{"compound": "rhombohedral NbW2Mo3Co7", "space_group": "R3m", "system": "biaxial ε∥ = -2.4%, (0001) plane", "method": "PET-OMat-S (machine-learned potential)", "E_strain [meV atom⁻¹]": 23.88, "avg. in-plane stress (+ = tension) [GPa]": -13.05}
{"compound": "hexagonal U2Ni3Al", "space_group": "P6_3/mmc", "system": "uniaxial strain ε = +1.6% along [11-20]", "method": "r²SCAN", "remark": "doubtful", "E_strain [meV atom⁻¹]": 1.747, "uniaxial stress σ (positive in tension) [GPa]": 2.237}
{"compound": "rhombohedral Mg2Hg3Zn2Te7", "space_group": "R3m", "system": "biaxial ε∥ = -0.75%, (10-10) plane", "method": "PBEsol", "E_strain [meV atom⁻¹]": 0.789, "avg. in-plane stress (+ = tension) [GPa]": -0.499}
{"compound": "orthorhombic BaCuO2", "space_group": "Cmmm", "system": "+1.6% uniaxial deformation along [010], cell otherwise fixed", "method": "WC", "E_strain [meV atom⁻¹]": 3.045, "uniaxial stress σ (positive in tension) [GPa]": 3.960}
{"compound": "RbKCu4Cl4I2", "space_group": "Pm", "system": "+1.5% biaxial strain in the (100) plane", "method": "PBEsol", "E_strain [meV atom⁻¹]": 0.499, "avg. in-plane stress (+ = tension) [GPa]": 0.274}
{"compound": "Au8Ag", "space_group": "I4/mmm", "system": "-1% uniaxial strain along [110]", "method": "PBEsol", "remark": "doubtful: the k-mesh, or the interpolation on it, may be too coarse", "E_strain [meV atom⁻¹]": 0.882, "uniaxial stress σ (positive in tension) [GPa]": -1.679}
{"compound": "tetragonal Sr2Zn4Ga3Sn", "space_group": "P-4m2", "system": "biaxial ε∥ = -2.4%, (110) plane", "method": "PET-OMat-S (machine-learned potential)", "E_strain [meV atom⁻¹]": 7.178, "avg. in-plane stress (+ = tension) [GPa]": -2.196}
{"compound": "trigonal ScGaAlN3", "space_group": "P3m1", "system": "shear strain of +5.4% between the [0001] and [11-20] directions", "method": "LDA", "E_strain [meV atom⁻¹]": 12.32, "shear stress [GPa]": 7.724}
{"compound": "zinc blende GaSb", "space_group": "F-43m", "system": "biaxial ε∥ = -0.8%, (001) plane", "method": "PBEsol", "E_strain [meV atom⁻¹]": 1.097, "avg. in-plane stress (+ = tension) [GPa]": -0.687}
{"compound": "InGa2Al2P5", "space_group": "I-4m2", "system": "-4.5% biaxial strain in the (001) plane", "method": "PET-OMat-S (machine-learned potential)", "E_strain [meV atom⁻¹]": 35.82, "avg. in-plane stress (+ = tension) [GPa]": -6.128}
{"compound": "orthorhombic Ba4Au2BiP", "space_group": "Pmmm", "system": "shear strain of +3.38% between the [001] and [010] directions", "method": "PBEsol", "E_strain [meV atom⁻¹]": 2.169, "shear stress [GPa]": 0.660}
{"compound": "tetragonal Ni12AlP3", "space_group": "P4/mmm", "system": "under biaxial strain of +1.6% in the (100) plane, other dimensions fixed", "method": "PET-MAD-S 1.6 (machine-learned potential)", "E_strain [meV atom⁻¹]": 7.470, "avg. in-plane stress (+ = tension) [GPa]": 6.858}
{"compound": "trigonal Ni3CuAl2", "space_group": "P3m1", "system": "biaxial ε∥ = +1.2%, (11-20) plane", "method": "MACE-MPA-0 (machine-learned potential)", "E_strain [meV atom⁻¹]": 2.850, "avg. in-plane stress (+ = tension) [GPa]": 3.092}
{"compound": "GeSiO4", "space_group": "I41md", "system": "+3% biaxial strain in the (001) plane, other dimensions held", "method": "PET-OMAD-S (machine-learned potential)", "E_strain [meV atom⁻¹]": 21.68, "avg. in-plane stress (+ = tension) [GPa]": 12.18}
{"compound": "Ag7Cu", "space_group": "P4/mmm", "system": "+2% biaxial strain in the (110) plane", "method": "EAM (force field)", "E_strain [meV atom⁻¹]": 3.070, "avg. in-plane stress (+ = tension) [GPa]": 1.407}
{"compound": "tetradymite (Bi2Te2S)", "system": "shear strain of +2.25% between the [1-100] and [0001] directions", "method": "BEEF-vdW", "E_strain [meV atom⁻¹]": 0.388, "shear stress [GPa]": 0.152}